First-principles data

| Compound | Space group | Case | Method | Remark | Result | measured |
|---|---|---|---|---|---|---|
| lonsdaleite (C) | - | (0001) slab, 10.4 Å film, hydrogen-capped | PBE+D3(BJ) | - | calculated band gap 2.43 eV | bulk C (diamond, Fd-3m): band gap 5.47 eV (300 K) |
| CoNi₂Si₆(100) slab | Immm | 3.8 Å film | DFT-LDA | doubtful | density of states within about 0.2 eV of the Fermi level 0.343 states/eV per atom | - |
| Sb₂Ti | I4/mcm | neutral missing titanium atom, 24-atom cell | GGA-PBEsol | - | density of states within about 0.4 eV of the Fermi level 0.499 states/eV per atom | - |
| gamma-N₄Si₃ | - | iron atom occupying a silicon lattice site (6-fold site), 4.17% Fe | GGA-PBEsol | - | net spin moment of the cell 2 μB; largest spin moment on one atom 1.738 μB | - |
| CdZnCl4 | C2/m | sheet, 2 layers | r2SCAN+D3(BJ) | - | ionization energy 8.21 eV | - |
| Sn2GeSi7 | Cm | - | r²SCAN | - | density of states within about 0.4 eV of the Fermi level 0.073 states/eV per atom | - |
| BiGaNi₂ | Pmn2₁ | - | MACE-MPA-0 (machine-learned potential) | - | bulk modulus 87 GPa | - |
| Mg₂Sn | - | (111)-cut slab, about 12 Å thick | GGA-PBE | doubtful: the gap is so narrow that the bands may be crossed or inverted | calculated band gap 0.14 eV | - |
| ordered Si₀.₂₅Ge₀.₇₅O₂ | C2 | - | GGA-PBEsol | - | energy of formation -1.95 eV/atom | - |
| Al₅Co₄Nb₃ | Pm | - | GGA-PBEsol | - | calculated band gap 0.00 eV | - |
| Ag₂GaLi(110) slab | Fm3̄m | 9.0 Å film | GGA-PBEsol | doubtful | density of states within about 0.2 eV of the Fermi level 0.269 states/eV per atom | - |
| TaWSi4 | Cmmm | - | GGA-PBE | doubtful: it includes the strain energy of another functional's geometry | energy of formation -0.33 eV/atom | - |
| GeHfSi₃Ti | Cm | - | r²SCAN | - | density of states within about 0.4 eV of the Fermi level 0.272 states/eV per atom | - |
| rutile VO2 | P42/mnm | (100) surface, 9.1 Å film | r²SCAN | - | work function 5.95 eV | VO2 (P21/c): work function 4.81 eV |
| Cu₂InO₄Sc | P3̄m1 | - | MACE-MPA-0 (machine-learned potential) | - | shear modulus (Hill average) 36.15 GPa; Young's modulus (Hill average) 98.79 GPa; elastic constant C11 175.5 GPa; elastic constant C12 71.14 GPa; elastic constant C13 86.01 GPa; elastic constant C33 316.1 GPa | - |
| Sn2SeTe | R-3m | neutral Se vacancy, 28-atom cell | PW91 | - | largest spin moment on one atom 0.000 μB | - |
| ordered Si₀.₅Ge₀.₃Sn₀.₂ | R3m | antimony atom occupying a tin lattice site (next to 4 Si), 16.7% Sb | optB88-vdW | - | density of states within about 0.4 eV of the Fermi level 0.209 states/eV per atom | - |
| C₂MoSi(112̄0) slab | R3m | 7.8 Å film | GGA-PBE | - | mean distance to the nearest neighbour 1.892 Å; distance between the film's outermost nuclei 6.477 Å; shortest distance between two atoms 1.808 Å | - |
| C₂Hf₂N₃Nb₂Ti | Imm2 | - | GGA-PBEsol | - | density of states within about 0.4 eV of the Fermi level 0.379 states/eV per atom; energy of mixing from Ti3Nb2C2N3 and Hf3Nb2C2N3 in the Imm2 structure 7.079 meV/atom | - |
| Cu | Fm3̄m | - | TPSS | - | density of states within about 0.4 eV of the Fermi level 0.332 states/eV per atom | - |
| alpha-SiZr | Pnma | aluminum atom occupying a silicon lattice site, under -1.6% of biaxial strain in the (001) plane, 25% Al | GGA-PBE | - | density of states within about 0.4 eV of the Fermi level 0.371 states/eV per atom | - |
| SnSi2Ge3 | I-4m2 | (100) surface, 8.1 Å film, hydrogen-capped | DFT-LDA | - | electron affinity 3.33 eV | - |
| CN₂Nb₂W(112̄0) slab | P3m1 | 5.9 Å film | r²SCAN | doubtful: it includes the strain energy of another functional's geometry | surface energy 3.28 J/m2 | - |
| sinoite (N₂OSi₂) | - | - | GGA-PBEsol | - | energy of formation -1.73 eV/atom | formation enthalpy -925 kJ/mol, or -1.917 eV/atom (sinoite, 298.15 K) |